HSE06 hybrid DFT predicts that InGa<sub>4</sub>As<sub>5</sub> (010) (Cm) (4.1 Å thick film) has an electron affinity of 3.4 eV.